When a Ge_{Ga} center (site 1 of 3) in InGa₃Te₃Se (No. 156) (1 of 12 replaced) is calculated with optB88-vdW (remark: doubtful: it includes the strain energy of another functional's geometry), the substitution energy E_sub is 1.16 eV.
When a Ni_{V} center in MgVGaO₄ (No. 74) (1 of 4 replaced) is calculated with DFT-PBEsol, the substitution energy E_sub is 2.92 eV.
We ran PET-MAD-S 1.6 (machine-learned potential) on a Li_{Cu} center (site 1 of 2) in NiCu₆Zn (No. 123) (1 of 24 replaced) and found that its substitution energy E_sub is -0.08 eV.
When a Fe_{Sn} center in Ruddlesden–Popper Ba₃Sn₂O₇ (1 of 4 replaced) is calculated with DFT-r2SCAN, the substitution energy E_sub is 1.70 eV.
We ran PET-OMat-S (machine-learned potential) on Ag substituting for Rh in La2Rh3Ni (R-3m) (1 in 12) and found that its substitution energy E_sub is 1.01 eV.
We ran DFT-HSE06 on a Se_{N} center in Hf₄ZnN₂S (No. 187) (1 of 8 replaced) (remark: doubtful: it includes the strain energy of another functional's geometry) and found that its substitution energy E_sub is 3.87 eV.
We ran DFT-r2SCAN on a Ga_{Zn} center (next to 7 Ag, 2 Au and 3 Zn) in Au₂Ag₅Zn₄ (No. 12) (1 of 12 replaced) and found that its substitution energy E_sub is 0.18 eV.
We ran optB86b-vdW on a S_{O} center in RaBiO₂I (No. 15) (1 of 12 replaced) (remark: doubtful: it includes the strain energy of another functional's geometry) and found that its substitution energy E_sub is 2.68 eV.
We ran HSE06+D3(BJ) on a P_{S} center (site 2 of 3) in Ga₆Al₂Se₅S₃ (No. 156) (1 of 9 replaced) (remark: doubtful: it includes the strain energy of another functional's geometry) and found that its substitution energy E_sub is 2.15 eV.
When a Cd_{Al} center (12-fold site) in CaRhAl₅ (No. 123) (1 of 20 replaced) is calculated with DFT-HSE06, the substitution energy E_sub is 0.31 eV.
We ran DFT-HSE06 on an Ir_{Rh} center in CaRhN (No. 131) (1 of 8 replaced) and found that its substitution energy E_sub is -0.14 eV.
We ran DFT (LDA) on a Zn_{Cu} center in Cu₂Cr₃SbS₈ (No. 166) (1 of 4 replaced) (remark: doubtful: it includes the strain energy of another functional's geometry) and found that its substitution energy E_sub is -0.62 eV.
When a Pb_{Nb} center in fergusonite YNbO₄ (No. 15) (1 of 4 replaced) is calculated with DFT-PBEsol, the substitution energy E_sub is 8.84 eV.
When F substituting for O in ilmenite CdSnO3 (R-3) (1 in 24) is calculated with DFT-HSE06 (remark: doubtful: it includes the strain energy of another functional's geometry), the substitution energy E_sub is -0.14 eV.
When P substituting for Te in Hf6NiTe2 (P31m) (1 in 6) is calculated with MACE-MPA-0 (machine-learned potential), the substitution energy E_sub is -1.19 eV.
When Nb substituting for Se in Li4SeO5 (C2/c) (1 in 4) is calculated with DFT-HSE06 (remark: doubtful: it includes the strain energy of another functional's geometry), the substitution energy E_sub is -4.86 eV.
When tantalum-site vanadium in hexagonal TaB₂ (1 of 8 replaced) is calculated with DFT-r2SCAN, the substitution energy E_sub is -0.24 eV.
We ran DFT-r2SCAN on Ge substituting for Nb (6-fold site) in Nb3B2 (P4/mbm) (1 in 18) and found that its substitution energy E_sub is 3.76 eV.
We ran optB86b-vdW on a Si_{N} center (6-fold site) in ZnHfN₂ (No. 156) (1 of 18 replaced) (remark: doubtful: it includes the strain energy of another functional's geometry) and found that its substitution energy E_sub is 4.61 eV.
When an Y_{Sc} center in ScRhIn₅ (No. 123) (1 of 4 replaced) is calculated with AM05 (remark: doubtful: it includes the strain energy of another functional's geometry), the substitution energy E_sub is -0.50 eV.
We ran DFT-PBEsol on Nb substituting for Ga (site 2 of 2) in beta-Ga2Se3 (Cc) (1 in 12) and found that its substitution energy E_sub is 1.49 eV.
When a Ta_{Sc} center in Sc₂CrPt₉ (No. 123) (1 of 4 replaced) is calculated with PET-OMat-S (machine-learned potential), the substitution energy E_sub is 1.03 eV.
When a Li_{Ga} center (9-fold site) in CaCo₂Ga₃ (No. 63) (1 of 12 replaced) is calculated with SG4 (remark: doubtful: it includes the strain energy of another functional's geometry), the substitution energy E_sub is 1.09 eV.
We ran BEEF-vdW on a Br_{O} center (site 2 of 4) in InCuGa₂O₄ (No. 2) (1 of 16 replaced) (remark: doubtful: it includes the strain energy of another functional's geometry) and found that its substitution energy E_sub is 1.93 eV.
When a Te_{S} center (next to 1 Sb) in a sheet of SbS₂ (1 of 20 replaced) is calculated with DFT-r2SCAN, the substitution energy E_sub is 0.56 eV.
When Sc substituting for Ag in PtAg3 (Pm-3m) (1 in 24) is calculated with DFT-HSE06 (remark: doubtful: it includes the strain energy of another functional's geometry), the substitution energy E_sub is -2.69 eV.
We ran r2SCAN+D3(BJ)-ATM on Se substituting for S (site 3 of 3) in CdS (R3m) (1 in 12) and found that its substitution energy E_sub is 0.26 eV.
We ran r2SCAN+rVV10+SOC on a Zn_{Al} center (site 2 of 3) in FeAl₆ (No. 63) (1 of 24 replaced) (remark: doubtful: it includes the strain energy of another functional's geometry) and found that its substitution energy E_sub is -0.04 eV.
When a Se_{I} center in a sheet of CaTlTeI (1 of 9 replaced) is calculated with DFT-r2SCAN, the substitution energy E_sub is 1.88 eV.
We ran DFT-PBEsol on a Cr_{In} center in InGaO₃ II (1 of 6 replaced) and found that its substitution energy E_sub is -0.44 eV.
We ran GAM on a Fe_{Cu} center in PdCu₂In (No. 123) (1 of 16 replaced) and found that its substitution energy E_sub is 0.72 eV.
When Bi substituting for Mo in A15 Mo3Al (Pm-3n) (1 in 24) is calculated with DFT (LDA) (remark: doubtful: it includes the strain energy of another functional's geometry), the substitution energy E_sub is 4.16 eV.